D019 WCo3 (P6_3/mmc, no. 194), dilute Cr dopant by DFT (r2SCAN) (remark: it replaces W; with a chemical potential of 0.0 eV for the replaced atom) => heat of solution ΔH_sol from the pure element 0.69 eV
Hf2AlSi2 (Immm, no. 71), dilute Si-site B by DFT (r2SCAN) (remark: with a chemical potential of 0.0 eV for the replaced atom) => heat of solution ΔH_sol from the pure element 0.24 eV
Co2B (I4/mcm, no. 140), dilute Co-site Ti by DFT (r2SCAN) (remark: with a chemical potential of 0.0 eV for the replaced atom) => heat of solution ΔH_sol from the pure element -0.71 eV
Tb4Sb3 (I-43d, no. 220), dilute Fe dopant by r2SCAN+rVV10 (remark: it replaces Sb; with a chemical potential of -2.51 eV for the replaced atom) => heat of solution ΔH_sol from the pure element 1.02 eV
YNi4As2 (P4_2/mnm, no. 136), dilute Si dopant by DFT (r2SCAN) (remark: it replaces As; with a chemical potential of -0.96 eV for the replaced atom) => heat of solution ΔH_sol from the pure element -1.04 eV
Cr3PdN (P-4m2, no. 115), dilute Si dopant by DFT (r2SCAN) (remark: it replaces Pd; with a chemical potential of -0.3 eV for the replaced atom) => heat of solution ΔH_sol from the pure element -0.38 eV
Ti3Ge (I-4, no. 82), dilute Sb dopant by DFT (r2SCAN) (remark: it replaces Ge; with a chemical potential of -2.01 eV for the replaced atom) => heat of solution ΔH_sol from the pure element -1.60 eV
Ca2Pd5Cu2In (P4/mbm, no. 127), dilute Al dopant by DFT (r2SCAN) (remark: it replaces Cu; with a chemical potential of -0.03 eV for the replaced atom) => heat of solution ΔH_sol from the pure element -1.14 eV
CoRu3 (P-6m2, no. 187), dilute Mn dopant by DFT (r2SCAN) (remark: it replaces Co; with a chemical potential of 0.0 eV for the replaced atom) => heat of solution ΔH_sol from the pure element -0.46 eV
hexagonal Pd2Si, dilute Pt dopant by DFT (r2SCAN) (remark: it replaces Pd; with a chemical potential of -1.02 eV for the replaced atom) => heat of solution ΔH_sol from the pure element -1.21 eV
YB12 (Fm-3m, no. 225), dilute Si dopant by DFT (r2SCAN) (remark: it replaces B; with a chemical potential of -0.02 eV for the replaced atom) => heat of solution ΔH_sol from the pure element 1.57 eV
CaMnBi2 (P4/nmm, no. 129), dilute Te dopant by r2SCAN+rVV10 (remark: it replaces Bi; with a chemical potential of -0.12 eV for the replaced atom) => heat of solution ΔH_sol from the pure element -0.95 eV
EuCo2As2 (I4/mmm, no. 139), dilute Bi dopant by DFT (r2SCAN) (remark: it replaces Eu; with a chemical potential of -2.47 eV for the replaced atom) => heat of solution ΔH_sol from the pure element 1.13 eV
CaGaN (P4/nmm, no. 129), dilute Nb dopant by DFT (r2SCAN) (remark: it replaces Ca; with a chemical potential of -1.28 eV for the replaced atom) => heat of solution ΔH_sol from the pure element -1.83 eV
Chevrel-phase Mo3S4, dilute Cu dopant by DFT (r2SCAN) (remark: it replaces S; with a chemical potential of -1.47 eV for the replaced atom) => heat of solution ΔH_sol from the pure element 1.61 eV
NbN (Fm-3m), dilute F solute on N's site by DFT (r2SCAN) (remark: with a chemical potential of -1.78 eV for the replaced atom) => heat of solution ΔH_sol from the pure element -2.55 eV
Ta3Ni20B6 (Fm-3m, no. 225), dilute Se dopant by DFT (r2SCAN) (remark: it replaces Ta; with a chemical potential of -1.67 eV for the replaced atom) => heat of solution ΔH_sol from the pure element 0.38 eV
orthorhombic W2C, dilute Ga dopant by DFT (r2SCAN) (remark: it replaces W; with a chemical potential of 0.0 eV for the replaced atom) => heat of solution ΔH_sol from the pure element 1.88 eV
D022 TiAl3, dilute Nb dopant by DFT (r2SCAN) (remark: it replaces Ti; with a chemical potential of -1.72 eV for the replaced atom) => heat of solution ΔH_sol from the pure element -1.91 eV
Zr2TaRu5Si2 (P4/mbm, no. 127), dilute Ni dopant by DFT (r2SCAN) (remark: it replaces Ru; with a chemical potential of -0.37 eV for the replaced atom) => heat of solution ΔH_sol from the pure element -0.10 eV
Rh2Al5 (P6_3/mmc, no. 194), dilute Cu dopant by DFT (r2SCAN) (remark: it replaces Rh; with a chemical potential of -2.72 eV for the replaced atom) => heat of solution ΔH_sol from the pure element -0.36 eV
fcc Ir (Fm-3m), dilute Ru solute by DFT (r2SCAN) (remark: it replaces Ir) => heat of solution ΔH_sol from the pure element -0.19 eV, enthalpy of solution at saturation 0.09 eV, solute relaxation volume -0.7 Å³ per solute atom, binding energy Eb of the most strongly bound adjacent solute–vacancy pair -0.14 eV
SrCo2Ge2 (I4/mmm, no. 139), dilute V dopant by DFT (r2SCAN) (remark: it replaces Co; with a chemical potential of -0.05 eV for the replaced atom) => heat of solution ΔH_sol from the pure element 0.20 eV
Nb3B4 (Immm, no. 71), dilute Al dopant by DFT (r2SCAN) (remark: it replaces Nb; with a chemical potential of -1.2 eV for the replaced atom) => heat of solution ΔH_sol from the pure element 0.71 eV
Zr3AlC2 MAX phase, dilute C-site O by DFT (r2SCAN) (remark: with a chemical potential of -1.72 eV for the replaced atom) => heat of solution ΔH_sol from the pure element -5.56 eV
TiS (P-6m2), dilute Se solute by DFT (r2SCAN) (remark: it replaces S; with a chemical potential of -2.97 eV for the replaced atom) => heat of solution ΔH_sol from the pure element -2.07 eV
SrPdIn2 (Cmcm, no. 63), dilute S dopant by DFT (r2SCAN) (remark: it replaces In; with a chemical potential of -0.63 eV for the replaced atom) => heat of solution ΔH_sol from the pure element -1.55 eV
CrB-type YGe, dilute Sc dopant by DFT (r2SCAN) (remark: it replaces Y; with a chemical potential of -1.74 eV for the replaced atom) => heat of solution ΔH_sol from the pure element -1.38 eV
LaIrSi (P2_13, no. 198), dilute V dopant by DFT (r2SCAN) (remark: it replaces Si; with a chemical potential of -1.7 eV for the replaced atom) => heat of solution ΔH_sol from the pure element 0.89 eV
HfMnSb2 (P-3m1, no. 164), dilute Si dopant by DFT (r2SCAN) (remark: it replaces Sb; with a chemical potential of -0.52 eV for the replaced atom) => heat of solution ΔH_sol from the pure element 0.16 eV
Ni3B (Pnma, no. 62), dilute Al dopant by DFT (r2SCAN) (remark: it replaces Ni; with a chemical potential of -0.1 eV for the replaced atom) => heat of solution ΔH_sol from the pure element -1.06 eV
Nb2CS MAX phase (P6_3/mmc, no. 194), dilute Co dopant by DFT (r2SCAN) (remark: it replaces C; with a chemical potential of -1.2 eV for the replaced atom) => heat of solution ΔH_sol from the pure element 0.56 eV